DFT results

compound & space group & case & theory & remark & result \\
\hline
clean Pt(111) & - & one impact of a neutral 6.8 eV Xe atom, target at 0 K, bombarded at 45° to the normal, line of incidence 1.84 and 1.91 Å from two Pt atoms in the top surface plane, when the incident particle experiences the largest force & PBEsol on r2SCAN geometries & not checked against measurements; one trajectory, not a mean & potential energy referenced to the undisturbed surface and a distant projectile 1.57 eV \\
a-SiO$_{2}$ (4.1 OH/nm²) & - & inhibitor layer of butyl(dimethylamino)dimethylsilane (bound by SiMe2(nBu)(NMe2) + H* → SiC6H15* + C2H7N), in-plane cell area 1.45 nm², areal density of 0.7 molecules/nm² & r2SCAN+rVV10 & one patch of a glass that a learned potential made; the slab has a lower form & top of the occupied states of the slab on the absolute (vacuum) energy scale -7.10 eV; E$_{CBM}$ − E$_{vac}$ of the slab -1.60 eV \\
Cu & Fm-3m & tensile axis ∥ [110], all other σ$_{ij}$ = 0 & r2SCAN & - & small-strain Young's modulus 159 GPa \\
aqueous HO$_{2}$⁻ etch step that breaks the Si-Ge bond of the SiGe model cluster SiH$_{2}$(GeH$_{3}$)-GeH$_{3}$ but not the etchant's O-O bond & - & explicit solvation by 3 further H2O, 1 mol dm⁻³ etchant, by an associative mechanism & r2SCAN-D4/SMD//B3LYP-D4 & this method missed its lab check & reactant-complex free energy at 25 °C, referenced to the free reactants 21.2 kJ/mol; Gibbs energy of activation Δ‡G for TS1 measured from the isolated reactants (formation of the Si-O bond, 25 °C) 30.7 kJ/mol; ΔG of the first intermediate (adduct) vs. separated reactants at 25 °C 13.9 kJ/mol; G(INT2) − G(separated reactants) at 25 °C (bond broken, new group on the center) 33.0 kJ/mol; Gibbs free energy of TS3 (H transfer) relative to the separated reactants at 25 °C 28.9 kJ/mol; product-complex free energy at 25 °C, referenced to the free reactants -39.8 kJ/mol \\
180°-twisted HfS$_{2}$ bilayer shifted halfway from AbC AcB to AbC BaC stacking & - & +2% equibiaxial strain, bottom-up stacking notation, uppercase anions & LDA & not checked against measurements & relative energy ΔE (reference: AbC AcB stacking) 10.93 meV per unit cell; interlayer distance between facing atomic planes 2.990 Å \\
In-Ga-Zn oxide (amorphous, 1:1:4 metal atomic ratio) & - & Zn atom (bonded to 4 O at 1.89 to 2.08 Å), defect-free, melt-quenched sample 4 & r2SCAN with semicore states & such values missed their lab check; a learned potential made the glass & nuclear quadrupole coupling constant C_Q of ⁶⁷Zn -21.6 MHz \\
sapphire (Al$_{2}$O$_{3}$) & - & $\mathrm{C_{Al}}$–$\mathrm{N_{O}}$ pair, charge +1, spin 1/2, about C1 symmetry, nucleus: O with 4 Al at 1.84 to 2.03 Å, 2.79 Å from the atom with the most spin & r2SCAN on HSE06 geometries & this charge is never the stable one; in a test radical the isotropic part was over 25% off the all-electron value & ¹⁷O Fermi contact term -4.63 MHz; axial component of the ¹⁷O hyperfine tensor, (A∥ − A$_{iso}$)/2 -4.15 MHz \\
Ge_Ni in NiSi(111) (Ni/Si-terminated, site depth 4.0 Å) & - & c > a > b cell setting & rev-vdW-DF2 & - & height of Ge relative to the top atomic plane of the clean surface -3.91 Å; shift of Ge from its lattice site 0.09 Å; shortest Ge–Si distance 2.46 Å; shortest Ge–Ni distance 2.60 Å; partial charge on Ge from Bader analysis -0.15 e; maximum host-atom displacement Δr$_{max}$ 0.27 Å \\
interstitially incorporated O$_{2}$ molecule in amorphous InGaZnO$_{4}$ prepared by melt quenching at 3 K/ps & - & next to a cavity, relaxed structure at charge 0: triplet O$_{2}$ bound to Zn through one O at 2.43 Å, second O not metal-bound, E$_{F}$ at CBM, vs. O$_{2}$(g) & HSE06 & a learned potential made the glass; not checked against measurements, and a related check on crystals missed; without dispersion; one site in one model; includes a lasting rearrangement of the glass & defect formation energy, q = 0 1.13 eV \\
polar orthorhombic (Pca21) Hf$_{0.5}$Zr$_{0.5}$O$_{2}$ with Ti on 9.38% of the cation sites & - & 0 GPa, one Zr$_{15}$Hf$_{14}$Ti$_{3}$O$_{64}$ quasirandom supercell, lowest of the unconstrained ferroelectric switching paths found, 32 formula units & r2SCAN+rVV10 & the saddle is unconfirmed & average volume per cation in the transition-state structure 33.43 Å3; calculated energy gap (at the transition state) 3.8 eV \\
In-Ga-Zn oxide (amorphous, 2:2:1 metal atomic ratio) & - & Ga atom (bonded to 4 O at 1.82 to 1.90 Å) (the lower in coupling of 2 such), defect-free, melt-quenched sample 4 & HSE06 on r2SCAN geometries & such values missed their lab check; a learned potential made the glass & C_Q (e²qQ/h) of ⁷¹Ga -18.3 MHz \\
interstitial oxygen in amorphous gallium zinc oxide (Ga:Zn = 5:1) & - & at a site where it rests at charge 0 as a peroxide ion, with O bonded to Ga at 1.87 Å, and O bonded to Ga at 1.87 Å, Ga at 2.11 Å, Fermi level at the conduction band minimum, against ½O2 & r2SCAN & a learned potential made the glass; not checked against measurements, and a related check on crystals missed; a single hole may be bound too weakly; one site in one model; includes a lasting rearrangement of the glass & defect formation energy, q = -1 -0.37 eV \\
In-Ga-Zn oxide (amorphous, 1:3:2 metal atomic ratio) & - & H atom (neighbours Ga at 1.69 Å (which has 3 O), In at 1.99 Å (4 O); nearest O at 2.69 and 2.77 Å) at an O vacancy holding two H (charge +2; as one H on metal and a hydroxyl; the missing O was bonded to 2 In, 1 Ga and 1 Zn; nearest metals Ga at 1.7 Å, In at 2.2 Å, Zn at 2.6 Å, In at 2.7 Å and Ga at 3.7 Å) & HSE06 on r2SCAN geometries & such values missed their lab check, which had only other elements; a learned potential made the glass & ²H quadrupole coupling constant C_Q 0.064 MHz; EFG tensor asymmetry 0.32 \\
bare Ru(0001) & - & reaction [C2H5O]* + Ru(dmbd)(CO)3 → [C2H5O]Ru(dmbd)(CO)2* + CO (Ru(dmbd)(CO)3 = tricarbonyl(2,3-dimethylbutadiene)ruthenium) at a full inhibitor layer of ethanol (bound by EtOH → C2H5O* + ½ H2; 5.7 per nm²), less one molecule per cell,, 1.57 nm² cell & rev-vdW-DF2//r2SCAN+rVV10 & not checked against measurements & E(adsorbed products) − E(separated reactants) -0.93 eV; ΔE$_{rxn}$ (separated reactants → separated products) 0.22 eV \\
the fifth intermediate in the aqueous cleavage of the Si-N bond of Si(OH)-NH at a corner of the cage Si4(NH)6, whose other corners bear H (a cluster model of silicon nitride) by water (helped by H3PO4) & - & 3 further explicit waters, etchant at 1 mol/L, associative path; at this point: adduct & B3LYP-D4/C-PCM & - & interatomic distance r(Si-N) for the bond to the departing group 2.057 Å \\
In-Ga-Zn oxide (amorphous, 3:2:1 metal atomic ratio) & - & H atom (neighbours Zn at 1.77 Å (which has 5 O), In at 2.19 Å (4 O); nearest O at 2.54 and 2.70 Å) at an O vacancy holding one H (charge 0; as H on metal; the missing O was bonded to 1 In, 2 Ga and 1 Zn; nearest metals In at 1.8 Å, Ga at 2.0 Å, Zn at 2.2 Å, Ga at 2.5 Å and Ga at 3.5 Å) & HSE06 on r2SCAN geometries & a learned potential made the glass; it may ionize in a larger cell; this form is never the stable one in HSE06 & integrated s spin density within the atom's PAW sphere 0.075 electrons \\
wurtzite GaN & P63mc & Ga on N's site, charge +1, spin 3/2, about C3v symmetry, nucleus: N with 4 Ga at 1.92 to 1.95 Å, 3.23 Å from the atom with the most spin, mean of 3 alike & HSE06 & - & atomic p spin population ρ$_{p}$ (PAW sphere) 0.052 electrons \\
aqueous [Fe(C$_{2}$H$_{8}$N$_{2}$)(OH)(H$_{2}$O)$_{3}$]²⁺ ion & - & octahedral, sextet, ligand bound by 2 amine N; ligand, in any protonation state: ethylenediamine & B3LYP-D4/C-PCM with no outer waters & - & length of the O–H bond to the most positive H atom 0.972 Å; ZPE 529.6 kJ/mol; iron coordination number (CN) 6 \\
P21/c ZrO$_{2}$ co-doped with 12.5% Y and 6.25% Ti on the cation sublattice, charge-compensated by vacancies on 3.12% of O sites & - & σ = 0, single SQS configuration, Zr$_{26}$Y$_{4}$Ti$_{2}$O$_{62}$ & r2SCAN+rVV10 & - & effective coordination number of Y 6.3; d$_{mean}$(Y), bond length 2.252 Å; effective coordination number of Zr 6.6; d$_{mean}$(Zr), bond length 2.138 Å; effective coordination number of Ti 5.3; d$_{mean}$(Ti), bond length 1.955 Å \\
Ge_Sn defect in a free-standing 1T-SnSe$_{2}$ monolayer & - & - & r2SCAN+rVV10+SOC & one charge is never the lowest in HSE06 (negative U); such values missed their lab check & ε(+1/+2) − E$_{v}$ 0.13 eV; E$_{c}$ − ε(+1/+2) 0.95 eV; vacuum-aligned ε(+2/+1) -6.17 eV \\
an intermediate of the gas-phase addition MoO2Cl2 + NH3 → Mo(NH2O)(OH)Cl2 & - & singlet, whose only reacting bonds are the old H-N and the new N-O & ωB97X-D3(BJ) & - & ΔS(298 K, 1 bar) relative to separated reactants -132.2 J/(mol K); d(Cl–H) of the additional bond between the reactants 2.01 Å; Mayer bond order of the additional Cl–H bond between the two reactants 0.20; net Hirshfeld charge on the first reactant moiety -0.55 e \\
bcc Mo(110) / Si-terminated fluorite CoSi2(111) junction & - & listed bottom to top, common cell with 12:7 surface unit cells, peak strain 1.7%, successive crystals' close-packed directions rotated 24° & PBEsol & the same calculation in r2SCAN missed its lab check; an idealized interface & W$_{adh}$, CoSi$_{2}$ on Mo 3.92 J/m2 \\
reaction PtCl2(CO)(a) → PtCl(CO)(a) + Cl(a) on PtSi(011), Si termination, b < a < c axis convention & - & - & RPBE//rev-vdW-DF2 & the saddle is mainly another motion than the bond's breaking; further bonds break past the saddle & E$_{a}$ from the adsorbed reactant 0.10 eV \\
CH$_{2}$N–MoSi$_{2}$(110) adsorption system (tetragonal substrate, molybdenum/silicon surface termination) & - & - & rev-vdW-DF2 & - & net charge of the adsorbed species by Bader analysis -1.50 e; ΔWF on adsorption, 1.25 nm² per adsorbate -0.14 eV; highest harmonic vibrational frequency of the adsorbate 3079 1/cm \\
electron-impact fragmentation of Ni(CO)$_{2}$(N$_{2}$) gas into the anion Ni(CO)$_{2}$⁻ and the cation N$_{2}$⁺ & - & - & PBE0-D3(BJ)//ωB97X-D3(BJ) & not checked against measurements; the double hybrid and the other functionals disagree & thermochemical threshold E$_{th}$(0 K) 15.70 eV \\
Si(100)-(2×1) with Cl-saturated dimers (1 Cl on each dimer Si) & - & one impact of a neutral 35 eV Ar atom, incident along the normal, aimed at a point 0.1 Å from the highest atom, which is Cl, on a line that passes 0.10 Å from Cl 1.9 Å above the top and 0.67 Å from Si at the top, slab at 0 K, depths below the host's highest atom, negative above it & r2SCAN molecular dynamics & one trajectory, not a mean & lattice kinetic energy of the slab at time 66 fs 19.73 eV; lattice kinetic energy of the slab at time 105.4 fs 10.19 eV; lattice kinetic energy of the slab at time 147.4 fs 6.86 eV; lattice kinetic energy of the slab at time 189.4 fs 10.10 eV; lattice kinetic energy of the slab at time 228.4 fs 10.10 eV; lattice kinetic energy of the slab at time 270.4 fs 8.13 eV \\
HfO$_{2}$ (Pbcn, SG 60) with tin at 25% of cation sites & - & σ = 0, single SQS configuration, Hf$_{24}$Sn$_{8}$O$_{64}$ & HSE06 on r2SCAN+rVV10 geometries & not checked against measurements & offset of the highest occupied level from that of the polar Pca2_1 phase, aligned at the anions -0.33 eV; ΔE$_{CBM}$ vs polar Pca21 phase (anion alignment) 0.26 eV \\
Si(NHSiH$_{3}$)$_{2}$F-NHSiH$_{3}$ + NH$_{3}$ reaction in water (Si–N bond breaking, silicon nitride cluster model) & - & explicit solvation by 3 further H2O, 1 mol dm⁻³ etchant, by an associative mechanism & r2SCAN-D4/SMD//B3LYP-D4 & this method missed its lab check & reactant-complex free energy at 25 °C, referenced to the free reactants 25.4 kJ/mol; ΔG$_{TS1}$ referenced to the separate reactants (Si–O bond making and H transfer, T = 25 °C) 57.4 kJ/mol; ΔG of the first intermediate (adduct) vs. separated reactants at 25 °C 16.9 kJ/mol; ΔG of TS2 vs. separated reactants (H transfer, 25 °C) 27.8 kJ/mol; Gibbs energy ΔG of the 2nd intermediate (addition complex) relative to the infinitely separated reactants at 25 °C 9.4 kJ/mol; Gibbs free energy of TS3 (Si-N bond formation) relative to the separated reactants at 25 °C 76.2 kJ/mol \\
4H-carborundum & #186 & erbium at the carbon position, lattice site of multiplicity 2 and Wyckoff letter a, bonded to 4 Si, bond lengths averaging 1.89 Å & DD-RSH-CAM & this method missed its lab check; 4f levels left out & ε(+3/+4) − E$_{v}$ 0.65 eV; E$_{c}$ − ε(+3/+4) 2.69 eV; ε(+2/+3) − E$_{v}$ 1.34 eV; E$_{c}$ − ε(+2/+3) 2.00 eV; ε(+1/+2) − E$_{v}$ 2.06 eV; E$_{c}$ − ε(+1/+2) 1.28 eV \\
isolated N⁰–Mg⁰ atom pair & - & energy: CM frame, scattering: classical, potential: repulsive part, state: lowest found & scalar-relativistic MP2 & not checked against measurements; less sure, as one determinant describes the pair poorly & diffusion cross-section Q⁽¹⁾ at E = 100 eV 1.75 Å²; diffusion cross-section Q⁽¹⁾ at E = 300 eV 0.878 Å²; diffusion cross-section Q⁽¹⁾ at E = 1000 eV 0.373 Å²; diffusion cross-section Q⁽¹⁾ at E = 3000 eV 0.135 Å² \\
clean Mo(110) & - & surface Mo atom (bonded to H and 10 Mo; level with the adsorbate-free surface's top heavy atom; one of 2 alike) beside reacted SiH3(NiPr2) (split into C6H16NSi (on Mo) and H (on Mo)), θ = 0.89 nm⁻² & r2SCAN on r2SCAN+rVV10 geometries & other products may be lower & ground-state partial charge on Mo from Bader analysis 0.10 e; final-state partial charge on Mo from Bader analysis, including the charge of the core hole -0.34 e; range of initial-state Mo 3d5/2 core-level shifts among like atoms (max − min) 0.06 eV \\
gaseous ZrOCl⁻ & - & singlet, anion of: chlorooxozirconium & B2GP-PLYP-D3(BJ)//ωB97X-D3(BJ) & - & S–T gap E$_{triplet}$ − E$_{singlet}$ (without ZPVE) 0.24 eV \\